{"formula": "gaseous NbCl5(SMe2)⁻", "case": "doublet, anion of: pentachloro(dimethyl sulfide)niobium", "xc": "ωB97X-D3(BJ)", "largest ∠Cl–Nb–S [°]": 178}